{"formula": "CdAl2Cl8", "sg": "Pc", "xc": "r2SCAN+rVV10", "shear elastic modulus [GPa]": 7.3, "Young modulus [GPa]": 18.7, "lateral contraction ratio ν": 0.28, "crystallographic density Dx [g/cm3]": 2.59, "bulk modulus [GPa]": 13.3, "universal anisotropy factor AU": 0.38}
{"formula": "PaTiI6", "sg": "P-31m", "xc": "r2SCAN+U+rVV10 shifted to the HSE06 gap", "static index of refraction (electronic only)": 2.12, "ε∞": 4.50, "589 nm refractive index": 2.38, "Δn (long-wavelength limit)": 0.176, "589 nm birefringence": 0.634, "E_onset (direct absorption, α = 1/μm) [eV]": 2.12}
{"formula": "Cu2HgMnSe4", "sg": "I-42m", "xc": "r2SCAN", "average Bader volume per Cu atom [Å^3]": 14.7, "average Bader volume per Hg atom [Å^3]": 25.9, "average Bader volume per Mn atom [Å^3]": 14.3, "average Bader volume per Se atom [Å^3]": 28.8}
{"formula": "Na4Tl3CoO8", "sg": "R-3m", "xc": "r2SCAN", "electron occupation of the 2p subshell per oxygen atom": 5.0, "occupied O 2p band centre relative to the VBM [eV]": -2.42}
{"formula": "Hf5NbRh4", "sg": "P4/mmm", "xc": "r2SCAN", "partial DOS of Hf 5d states at EF per eV and Hf atom": 0.63, "partial DOS of Nb 4d states at EF per eV and Nb atom": 1.31, "partial DOS of Rh 4d states at EF per eV and Rh atom": 0.44}
{"formula": "FePd3Cu2", "sg": "Cmmm", "xc": "r2SCAN", "net magnetization [Bohr magnetons per atom]": 0.67}
{"formula": "Sc2CrCo3", "sg": "P63/mmc", "xc": "r2SCAN", "Fermi-level density of states [per eV per atom]": 0.79}
{"formula": "Na5Mo2F13", "sg": "C2/m", "xc": "r2SCAN+U", "electron mass parallel to the b-axis [m0]": 7.3, "electron effective mass along c [m0]": 9.4}
{"formula": "ScNi2B2", "sg": "I4/mmm", "xc": "r2SCAN", "size of the Ni NMR quadrupolar coupling CQ [MHz]": 1.86, "highest Ni NQR frequency [MHz]": 0.932, "electric field gradient Vzz at B [×10²¹ V/m²]": -0.27, "asymmetry parameter of the electric field gradient at B": 0.00, "size of the B NMR quadrupolar coupling CQ [MHz]": 0.265, "highest B NQR frequency [MHz]": 0.132}
{"formula": "Cs3Na2ZnF9", "sg": "P-3m1", "xc": "r2SCAN", "ΔEf [eV per atom]": -2.53}
{"formula": "MgGa2GeO6", "sg": "C2/c", "xc": "r2SCAN", "average Bader volume per Mg atom [Å^3]": 5.3, "average Bader volume per Ga atom [Å^3]": 8.0, "average Bader volume per Ge atom [Å^3]": 8.2, "average Bader volume per O atom [Å^3]": 14.7}
{"formula": "Sr2Ir3PdSb4", "sg": "P-4m2", "xc": "r2SCAN", "mean atomic volume [Å³ per atom]": 22.5}